First-principles data

triclinic C19H16ClNO2 (space group P-1)
functional: r2SCAN+rVV10
mean atoms-in-molecules (AIM) charge on C: 0.16 e
mean atoms-in-molecules (AIM) charge on H: 0.06 e
mean atoms-in-molecules (AIM) charge on O: -1.19 e
mean atoms-in-molecules (AIM) charge on N: -1.28 e
mean atoms-in-molecules (AIM) charge on Cl: -0.26 e

hexagonal V2Zr (space group P63/mmc)
functional: DFT-r2SCAN
mean atoms-in-molecules (AIM) charge on Zr: 1.00 e
mean atoms-in-molecules (AIM) charge on V: -0.50 e

Y3RuPd2 (space group P4/mmm)
functional: DFT-r2SCAN
mean atoms-in-molecules (AIM) charge on Y: 1.60 e
mean atoms-in-molecules (AIM) charge on Ru: -1.75 e
mean atoms-in-molecules (AIM) charge on Pd: -1.52 e

rhombohedral CuGaIrSr (space group R3m)
functional: DFT-r2SCAN
mean atoms-in-molecules (AIM) charge on Sr: 1.38 e
mean atoms-in-molecules (AIM) charge on Ir: -1.44 e
mean atoms-in-molecules (AIM) charge on Cu: -0.19 e
mean atoms-in-molecules (AIM) charge on Ga: 0.26 e

orthorhombic AlB2MnV (space group Amm2)
functional: DFT-r2SCAN
mean atoms-in-molecules (AIM) charge on V: 0.91 e
mean atoms-in-molecules (AIM) charge on Mn: 0.34 e
mean atoms-in-molecules (AIM) charge on Al: 1.25 e
mean atoms-in-molecules (AIM) charge on B: -1.25 e

monoclinic Cu3ScZn6 (space group P21/c)
functional: DFT-r2SCAN
mean atoms-in-molecules (AIM) charge on Sc: 1.57 e
mean atoms-in-molecules (AIM) charge on Cu: -0.41 e
mean atoms-in-molecules (AIM) charge on Zn: -0.06 e

monoclinic AgRbSTe2Zr (space group P21/m)
functional: r2SCAN+rVV10
mean atoms-in-molecules (AIM) charge on Rb: 0.80 e
mean atoms-in-molecules (AIM) charge on Ag: 0.06 e
mean atoms-in-molecules (AIM) charge on Zr: 1.99 e
mean atoms-in-molecules (AIM) charge on Te: -0.81 e
mean atoms-in-molecules (AIM) charge on S: -1.22 e

Ca2Fe5B4 (space group Fmmm)
functional: DFT-r2SCAN
mean atoms-in-molecules (AIM) charge on Ca: 1.36 e
mean atoms-in-molecules (AIM) charge on Fe: 0.10 e
mean atoms-in-molecules (AIM) charge on B: -0.80 e

tetragonal PdRhSn2Sr (space group P4/nmm)
functional: DFT-r2SCAN
mean atoms-in-molecules (AIM) charge on Sr: 1.43 e
mean atoms-in-molecules (AIM) charge on Rh: -0.78 e
mean atoms-in-molecules (AIM) charge on Pd: -1.01 e
mean atoms-in-molecules (AIM) charge on Sn: 0.18 e

monoclinic O4PdSe (space group C2/c)
functional: DFT-r2SCAN
mean atoms-in-molecules (AIM) charge on Pd: 1.05 e
mean atoms-in-molecules (AIM) charge on Se: 2.90 e
mean atoms-in-molecules (AIM) charge on O: -0.99 e

rhombohedral SbScTeY (space group R3m)
functional: r2SCAN+rVV10
mean atoms-in-molecules (AIM) charge on Y: 1.60 e
mean atoms-in-molecules (AIM) charge on Sc: 1.58 e
mean atoms-in-molecules (AIM) charge on Sb: -1.78 e
mean atoms-in-molecules (AIM) charge on Te: -1.40 e

monoclinic Cl6Ge2NaTl (space group C2/c)
functional: r2SCAN+rVV10
mean atoms-in-molecules (AIM) charge on Na: 0.90 e
mean atoms-in-molecules (AIM) charge on Tl: 0.78 e
mean atoms-in-molecules (AIM) charge on Ge: 1.14 e
mean atoms-in-molecules (AIM) charge on Cl: -0.66 e

cubic AuCuGaMg (space group F-43m)
functional: DFT-r2SCAN
mean atoms-in-molecules (AIM) charge on Mg: 1.63 e
mean atoms-in-molecules (AIM) charge on Cu: -0.33 e
mean atoms-in-molecules (AIM) charge on Au: -1.48 e
mean atoms-in-molecules (AIM) charge on Ga: 0.18 e

tetragonal Ge2InPr2 (space group P4/mbm)
functional: DFT-r2SCAN
mean atoms-in-molecules (AIM) charge on Pr: 1.39 e
mean atoms-in-molecules (AIM) charge on In: -0.38 e
mean atoms-in-molecules (AIM) charge on Ge: -1.20 e

C18H6F10 (space group P-1)
functional: r2SCAN+rVV10
mean atoms-in-molecules (AIM) charge on C: 0.35 e
mean atoms-in-molecules (AIM) charge on H: 0.07 e
mean atoms-in-molecules (AIM) charge on F: -0.67 e

rhombohedral Hf3MoV8 (space group R3m)
functional: DFT-r2SCAN
mean atoms-in-molecules (AIM) charge on Hf: 1.01 e
mean atoms-in-molecules (AIM) charge on V: -0.29 e
mean atoms-in-molecules (AIM) charge on Mo: -0.71 e